Computed values

1. 4H-SiC, osmium-on-silicon substitution (OsSi), 4H polytype, Si(h) site, q = -1, S = 1/2, symmetry ~Cs: r2SCAN on HSE06 geometries summed spin population Σρ(C) 0.32 electrons, summed spin population Σρ(Os) 0.35 electrons, summed spin population Σρ(Si) 0.33 electrons
2. Al,Ta-codoped polar orthorhombic HfO<sub>2</sub> (Pca2₁) with 6.25% Al and 6.25% Ta on the cation sites, Hf<sub>28</sub>Al<sub>2</sub>Ta<sub>2</sub>O<sub>64</sub> SQS (one configuration), (001) film strained biaxially by -2%, collective polarization reversal, o-t-o path: PBEsol (remark: not checked against measurements) polarization switching barrier 79.3 meV per formula unit, reaction energy of polarization switching, E<sub>final</sub> − E<sub>initial</sub>, without dopant rearrangement 1.9 meV per formula unit, P<sub>s</sub> along c (ΔP/2) 57.0 μC/cm2
3. GaP, copper-on-gallium substitution (CuGa), charge 0, spin 1, about C3v symmetry, nucleus: Ga with 4 P at 2.36 to 2.38 Å, 3.81 Å from the atom with the most spin, mean of 6 alike: HSE06 (remark: sensitive to the k-mesh) Voronoi spin population of the atom 0.015 electrons, l = 0 projected spin population in the atom's PAW sphere -0.001 electrons, p contribution to the site's PAW-sphere spin magnetisation 0.010 electrons, N<sub>d</sub>↑ − N<sub>d</sub>↓ in the atom's PAW sphere 0.009 electrons
4. regular O atom near the interface of amorphous SiO2 on rutile SnO2(101), 0.3 Å into the rutile SnO2 from interface 1, total charge +1, reaction: O-H → H on another O, sought towards the channel's middle: r2SCAN + harmonic transition-state theory (remark: one path at one site in one model; the reactants have a lower arrangement; only H's modes are counted; no tunnelling; not checked against measurements) k<sub>H</sub>/k<sub>D</sub> for the forward reaction at 125 °C 3.8, k<sub>H</sub>/k<sub>D</sub> for the forward reaction at 400 °C 2.4
5. CoSi (space group P213), free-standing 1.75 nm thick (100) film, 32 atomic layers, both faces Co/Si-terminated and cut 0.87 Å above the next Co/Si layer, with 5.2 N atoms/nm² adsorbed in an ordered layer on the top face: r²SCAN (remark: magnetic here, unlike the bulk, perhaps spuriously) relaxed interlayer distance between layers 1 and 2 from the top (negative because their order is reversed) -0.096 Å, relaxed interlayer distance between layers 2 and 3 from the top 0.760 Å, relaxed interlayer distance between layers 3 and 4 from the top 0.168 Å
6. the gas-phase dissociative ionization e⁻ + Hf(NMe2)3(OSiH3) → Hf(NMe2)2(OSiH3) + NMe2⁺ (rearranged) + 2 e⁻: B2GP-PLYP-D3(BJ)//ωB97X-D3(BJ) (remark: not checked against measurements) thermodynamic threshold (T = 0 K) 9.92 eV
7. non-crystalline Ga-Zn oxide of metal composition Ga:Zn = 2:1, sample 7, generated by quenching, no defect introduced: LAK ΔSCF on r2SCAN geometries (remark: such values missed their lab check; a learned potential made the glass) shift of the average ΔBE (O 1s − Ga 2p) from its value in crystalline β-Ga<sub>2</sub>O<sub>3</sub> -0.01 eV, Δ(ΔBE) vs. crystalline ZnO (mean O 1s BE minus mean Zn 2p BE) 0.14 eV
8. tetragonal WSi<sub>2</sub> (space group I4/mmm, tetragonal), phosphorus in an interstitial position (P<sub>i</sub>), in equilibrium with P2 at 1 bar, compound phases excluded: RPBE on rescaled r2SCAN geometries (remark: not checked against measurements) log₁₀ c<sub>eq</sub> (dissolved P atoms per host atom, T = 100 °C) -80.6, log₁₀ c<sub>eq</sub> (dissolved P atoms per host atom, T = 400 °C) -46.7, log₁₀ c<sub>eq</sub> (dissolved P atoms per host atom, T = 800 °C) -30.9